| Crystal | Space group | Case | Method | Remark | Result |
|---|---|---|---|---|---|
| SrCr2P2 | I4/mmm | point defect Zr_{Sr}, on 1 of 5 sublattice sites | PBEsol | - | lattice constant a 3.713 Å; lattice constant c 11.73 Å; mean distance from the doped site to its 8 nearest neighbours 3.006 Å; change in volume per atom -5.213 % |
| PtPd4MgGe | P4/mmm | - | r²SCAN | - | lattice constant a 3.984 Å; lattice constant c 6.961 Å; density 10.79 g/cm³; mean distance to the nearest neighbour 2.582 Å; mean distance from Mg to its 12 nearest neighbours 2.815 Å |
| ordered Hf0.5Ti1.5CN | R-3m | point defect Hf_{Ti}^{0} (next to 3 C and 3 N), 32-atom host supercell | PBEsol | - | density of states within about 0.4 eV of the Fermi level 0.315 states/eV per atom |
| (010) Sr5CaZn6 surface | Cmmm | 8.0 Å thick | PET-MAD-S 1.6 (machine-learned potential) | - | surface energy 0.57 J/m2 |
| TiVMo2O6 | R3 | - | r2SCAN+rVV10 | doubtful: the cells may differ in a second way, such as a distortion that only some of them made, so their differences needn't come from the stated change | density of states within about 0.4 eV of the Fermi level 0.272 states/eV per atom; spin polarisation near the Fermi level -54.60 % |
| Ag2CuZn3 | Cmmm | - | HSE12 | - | calculated band gap 0.00 eV |
| Ag3Zn3Al2 | C2/m | - | r²SCAN | - | density of states within about 0.2 eV of the Fermi level 0.225 states/eV per atom |
| MgIrP | Pnma | point defect H_{i}^{0}, 24-atom supercell, elemental reference states | r²SCAN | - | defect formation energy 0.82 eV |
| ordered Mg7In0.5Ga0.5 | P4/mmm | point defect V_{Mg}^{0} (site 3 of 5), 64-atom supercell, elemental reference states | r²SCAN | doubtful | defect formation energy 0.52 eV |
| CaPt2Ga2 | P4/nmm | - | r²SCAN | - | calculated band gap 0.00 eV |
| (010) ScIn3S6 surface | P21/m | 5.7 Å thick | LDA | doubtful: it includes the strain energy of another functional's geometry | surface energy 0.64 J/m2 |
| Ba2SrMg | P4mm | (110) surface, 6.0 Å film | r2SCAN+SOC | - | work function 2.40 eV |
| Ru3IrNiAl5 | P4mm | Cu substituting for Ni, 1 in 4 | r²SCAN | - | density of states within about 0.4 eV of the Fermi level 0.439 states/eV per atom |
| Al4P2BiAs | I-4 | - | PBEsol | - | hole mass (harmonic mean over directions) 0.238 m_e; shear modulus (Hill average) 37.19 GPa; Young's modulus (Hill average) 94.77 GPa; highest zone-centre vibration of the computed cell 419.0 cm⁻¹; energy of mixing from Al2PBi and Al2PAs in the I-42d structure 21.73 meV/atom; Poisson's ratio (Hill average) 0.274 |
| AuAsTe | C2/m | (100) surface, 11.8 Å film | HSE06 | - | calculated band gap 0.00 eV |
| (11-20) Co4Cu3 surface | R-3m | 4.9 Å thick | r²SCAN | - | net moment 1.10 μB/atom |
| Sc5Pd4Zn | P4/mmm | - | HSE06 | - | density of states within about 0.2 eV of the Fermi level 0.519 states/eV per atom |
| ZrPdNiSn | F-43m | point defect V_{Sn}^{0}, 32-atom host supercell | MS-PBEl | - | density of states within about 0.4 eV of the Fermi level 0.501 states/eV per atom |
| NaHS | R3m | - | PBEsol | - | calculated band gap 3.13 eV |
| (010) ScNbO4 surface | C2/c | 10.5 Å thick | WC | doubtful: it includes the strain energy of another functional's geometry | surface energy 1.15 J/m2 |
| Sr2In2O5 | - | (100) film, about 14 Å thick (on the ordered crystal's own axes), with Ca for the outermost Sr | HSE06 | - | calculated smallest direct gap 3.186 eV |
| TaNb2C3 | P4/nmm | (100) surface, 4.7 Å film | PET-OMAD-S (machine-learned potential) | - | surface energy 3.44 J/m2 |
| Mg2Y3Sc | P4/mmm | - | MACE-MPA-0 (machine-learned potential) | - | energy of formation -0.05 eV/atom |
| (001) Ti6CrGa5 surface | Immm | 6.0 Å thick | LDA | - | work function 4.09 eV |
| (100) FePt3Ga surface | C2/c | 4.4 Å thick | HISS | - | net moment 0.78 μB/atom |
| (100) stannite Cu2CdGeSe4 surface | - | 11.5 Å thick | r²SCAN | - | ionization energy 5.79 eV |
| MgY2Ag | P4/mmm | - | HSE06 | - | density of states within about 0.2 eV of the Fermi level 0.734 states/eV per atom; mean Fermi velocity 4.171 10⁵ m/s |
| (010) Mg2CdS3 surface | Fdd2 | 18.1 Å thick | r2SCAN+SOC | doubtful: it includes the strain energy of another functional's geometry | surface energy 0.58 J/m2 |
| In5GaP6 | C222 | point defect P_{i}^{0}, 24-atom supercell, elemental reference states | HSE06 | doubtful: it includes the strain energy of another functional's geometry | defect formation energy 3.72 eV |
| Co2NiPt7Cu6 | P1 | - | MACE-MPA-0 (machine-learned potential) | - | bulk modulus 192 GPa |
| Co5Ni3 | Cmmm | Mn substituting for Co (site 1 of 3), 1 in 20 | PBEsol | - | substitution energy 0.29 eV |
| Au4CuGa | Cmmm | - | PBEsol | - | energy of formation -0.10 eV/atom |